Simulation summary

Q: What does r²SCAN+rVV10 give for BiKrF$_7$ (space group P2$_1$/c, #14)?
A: The ΔH$_f$ is -1.37 eV/atom.